α-quartz SiO2 in P3221, C on O's site next to Mg on Si's site, charge 0, spin 1, about C1 symmetry, nucleus: Si with 4 O at 1.59 to 1.69 Å, 2.75 Å from the atom with the most spin
functional: DD-PBE0 on HSE06 geometries
remark: the ground state is unsure; the isotropic part lacks core polarization
A_iso(²⁹Si): -22.4 MHz
axial spin-dipolar term b of the ²⁹Si A-tensor (A∥ = a_iso + 2b): -1.80 MHz

amorphous InGaZnO4 surface with OH at an areal density of 6.9 nm⁻², surface Zn atom (bonded to 3 O, and to O of the adsorbate; 1.0 Å below the adsorbate-free surface's top heavy atom) beside reacted CO2 (turned into CHO3 (with OH from the slab, on In and Zn)), coverage 0.86 × 10¹⁴ cm⁻²
functional: PBEsol ΔSCF on r²SCAN+rVV10 geometries
remark: its lab check passed, but had no case like this; one small patch, and a learned potential made the glass; the surface is metastable, as it has a lower form; other products may be lower
Zn 2p3/2 BE shift from the substrate signal: 0.86 eV